DFT results

t-zirconium dioxide, Rh-for-Zr substitution by DFT (r2SCAN) (remark: the spin is unsure) => local moment on the Rh atom (charge 0, in its PAW sphere) 0.72 μB